First-principles data

Compound & Symmetry & Case & Functional & Remark & Result \\
\hline
pair of neutral Fe and Rh atoms in vacuum & - & for the lowest-energy unrestricted determinant found & scalar-relativistic ωB97M-V & unlike r2SCAN's & net number of unpaired electrons at 0.9 Å 1; net number of unpaired electrons at 1.4 Å 1 \\
Si2N2O & Cmc21 & N on O's site next to a vacancy of O, charge 0, spin 1/2, about Cs symmetry, nucleus: Si with 3 N at 1.75 to 1.77 Å, 3.02 Å from the atom with the most spin, mean of 2 alike & r²SCAN on HSE06 geometries & the isotropic part lacks core polarization & Si-29 contact hyperfine constant 3.54 MHz; A_dip(²⁹Si) (A∥ = A_iso + 2A_dip) -0.50 MHz \\
clean W(110) & - & (cyclopentadienyl)tris(dimethylamido)hafnium adsorbed on a full inhibitor layer of diethyl sulfide (bound by Et2S → C2H5S* + C2H5*; 2.7 per nm²), 1.48 nm² supercell & transition-state theory on rev-vdW-DF2//r²SCAN+rVV10 & not checked against measurements; with estimated vibrations & common logarithm of k_des in s⁻¹ for the molecularly adsorbed species leaving intact at 150 °C 12.9 \\
β-Si3N4(0001) (6.0 NH2/nm², 6.0 NH/nm²) & - & Ru atom (in C8H8O2Ru; bonded to 6 C, and to N of the surface) of the adsorbed product of the step Ru(chd)(CO)3 → Ru(chd)(CO)2* + CO (chd = 1,3-cyclohexadiene), 0.67 nm⁻² coverage & r²SCAN on r²SCAN+rVV10 geometries & the product may have lower forms & Q_Bader of Ru (ground state) 0.77 e; atoms-in-molecules (AIM) charge on Ru with the core vacancy present and its charge counted 0.43 e; core-hole-induced increase in the adsorbate's Bader electron count (overestimates CT) 0.15 \\
V_O in amorphous In-Ga-Zn-O (In:Ga:Zn = 1:1:2 at. ratio) & - & sample #6 (162 atoms), Fermi level at the CBM, relative to ½O2 & r²SCAN & a learned potential made the glass; not checked against measurements & sum of the lowest formation energy and the long-range migration barrier, charge +2 3.57 eV \\
gas-phase dissociation InH2(NMe2) → InH2 + NMe2 & - & - & PBE0-D3(BJ)//ωB97X-D3(BJ) & not checked against measurements & bond dissociation energy at 0 K 2.56 eV \\
F occupying the oxygen site in amorphous 10:1:1 In-Ga-Zn oxide & - & mean over sites, EF = Ec, versus ½F2 and ½O2 & HISS & a learned potential made the glass; not checked against measurements; some sites trap no further electrons & formation energy at charge +1 -1.05 eV \\
HF/α-MoO3(010) adsorption system (5.4 molecules nm⁻², initially clean surface) & - & 1.29 nm² surface cell & r²SCAN+rVV10 & a rebuilt layer, which a real surface needn't reach; the slab may be too thin & pre-modification mean Bader charge, lifted surface O bonded to 2 added H -0.70 e; mean Bader charge after the modification, lifted surface O bonded to 2 H of the added atoms -1.20 e \\